Calculated properties

β-Ga₂O₃, Ga vacancy paired with a Ti substitutional on Ga (V_Ga–Ti_Ga), in the lowest-energy configuration along its migration path by DFT-PBEsol (remark: not checked against measurements) → relaxation volume in charge state -2 with the Fermi level at the valence band maximum 2.9 Å3, charge-state -2 relaxation volume, Fermi level pinned to the conduction band edge -11.7 Å3
diamond cubic Si in Fd-3m, #227, B interstitial (Bᵢ), lowest-energy configuration for each charge state by DD-r2SCAN → relaxation volume in charge state -1 with the Fermi level at the valence band maximum 1.0 Å3, charge-state -1 relaxation volume, Fermi level pinned to the conduction band edge 3.8 Å3, (dE_f/dε_∥)_min over orientations, (001) biaxial strain, tension positive, q = -1, E_F = E_VBM -43 meV/%, maximum dE_f/dε over defect orientations for biaxial tensile strain in the (001) plane, q = -1, E_F at the VBM 9 meV/%, lowest slope of formation energy vs. tensile strain among defect orientations, uniaxial stress along [110], charge -1, Fermi level at the valence band maximum -114 meV/%, formation energy change per unit tensile strain under [110] uniaxial stress, highest value over orientations, q = -1, E_F at the valence band maximum 74 meV/%
C in Fd-3m, #227, H interstitial paired with a C vacancy (Hᵢ–V_C), lowest-energy configuration for each charge state by DFT-r2SCAN → relaxation volume in charge state 0 2.5 Å3, lower bound over defect orientations of the formation energy change per unit tensile biaxial strain in the (001) plane, defect charge 0 -165 meV/%, (dE_f/dε_∥)_max over orientations, (001) biaxial strain, tension positive, q = 0 -103 meV/%, dE_f/dε for uniaxial stress ∥ [110] (ε > 0 in tension, q = 0, min. over orientations) -91 meV/%, highest slope of formation energy vs. tensile strain among defect orientations, uniaxial stress along [110], charge 0 -24 meV/%
4H-SiC in P63mc, interstitial Fe, in its lowest form at each charge by DFT-r2SCAN (remark: not checked against measurements) → relaxation volume in charge state +1 with the Fermi level at the valence band maximum 9.4 Å3, charge-state +1 relaxation volume, Fermi level pinned to the conduction band edge 9.8 Å3, change in formation energy per unit tensile biaxial strain in the (001) plane for charge state +1 with the Fermi level at the valence band maximum -301 meV/%, formation energy change per unit tensile strain under [100] uniaxial stress, q = +1, E_F at the valence band maximum -120 meV/%
cubic In₂O₃, H interstitial paired with a Si substitutional on In (Hᵢ–Si_In), lowest-energy configuration for each charge state by DFT-r2SCAN (remark: not checked against measurements) → relaxation volume in charge state +2 with the Fermi level at the valence band maximum -4.4 Å3, charge-state +2 relaxation volume, Fermi level pinned to the conduction band edge 6.4 Å3, (dE_f/dε_∥)_min over orientations, (001) biaxial strain, tension positive, q = +2, E_F = E_VBM -3 meV/%, maximum dE_f/dε over defect orientations for biaxial tensile strain in the (001) plane, q = +2, E_F at the VBM 75 meV/%, lowest slope of formation energy vs. tensile strain among defect orientations, uniaxial stress along [110], charge +2, Fermi level at the valence band maximum -33 meV/%, formation energy change per unit tensile strain under [110] uniaxial stress, highest value over orientations, q = +2, E_F at the valence band maximum 43 meV/%
InGaZnO4 in P2/m, Re on Ga's site, with its cations ordered, in its lowest form at each charge by DD-r2SCAN (remark: not checked against measurements) → relaxation volume in charge state +4 with the Fermi level at the valence band maximum 22.1 Å3, charge-state +4 relaxation volume, Fermi level pinned to the conduction band edge 36.8 Å3, change in formation energy per unit tensile biaxial strain in the (001) plane for charge state +4 with the Fermi level at the valence band maximum 69 meV/%, formation energy change per unit tensile strain under [100] uniaxial stress, q = +4, E_F at the valence band maximum -25 meV/%
theta-Al₂O₃, F substitutional on O (F_O), lowest-energy configuration for each charge state by DFT-r2SCAN (remark: not checked against measurements) → relaxation volume in charge state -1 with the Fermi level at the valence band maximum 6.7 Å3, charge-state -1 relaxation volume, Fermi level pinned to the conduction band edge -0.5 Å3, change in formation energy per unit tensile biaxial strain in the (001) plane for charge state -1 with the Fermi level at the valence band maximum -232 meV/%, formation energy change per unit tensile strain under [100] uniaxial stress, q = -1, E_F at the valence band maximum -30 meV/%
TiSi₂ in Fddd, #70, F trapped at a vacancy of Ti, F coordinated by 1 Si and 1 Ti by DFT-r2SCAN (remark: rough, from a coarse k-mesh) → trace of the relaxation volume tensor 4.8 Å3
baddeleyite-type HfO₂, Ti substitutional on Hf (Ti_Hf), lowest-energy configuration for each charge state by DFT-HSE06 (remark: not checked against measurements) → relaxation volume in charge state +1 with the Fermi level at the valence band maximum -5.1 Å3, charge-state +1 relaxation volume, Fermi level pinned to the conduction band edge -5.1 Å3
fluorite-type CoSi₂ in Fm-3m, #225, Al substitutional on Co (Al_Co) by RPBE (remark: not checked against measurements) → trace of the relaxation volume tensor 11.1 Å3, slope of the defect formation energy versus biaxial strain in the (001) plane (tensile positive) -89 meV/%, slope of defect formation energy vs. axial tensile strain, uniaxial stress in the [100] direction -27 meV/%
zircon-type HfSiO₄, C interstitial (Cᵢ), in the lowest-energy configuration along its migration path by DFT-r2SCAN (remark: a rival form or path lies close; not checked against measurements) → relaxation volume in charge state -2 with the Fermi level at the valence band maximum 10.7 Å3, charge-state -2 relaxation volume, Fermi level pinned to the conduction band edge 2.7 Å3
rhombohedral LaAlO₃, Ge substitutional on Al (Ge_Al), lowest-energy configuration for each charge state by DFT-r2SCAN (remark: rough, as the host's stress is far from linear; not checked against measurements) → relaxation volume in charge state +1 with the Fermi level at the valence band maximum 1.7 Å3, charge-state +1 relaxation volume, Fermi level pinned to the conduction band edge 0.7 Å3, change in formation energy per unit tensile biaxial strain in the (001) plane for charge state +1 with the Fermi level at the valence band maximum -36 meV/%, formation energy change per unit tensile strain under [100] uniaxial stress, q = +1, E_F at the valence band maximum -8 meV/%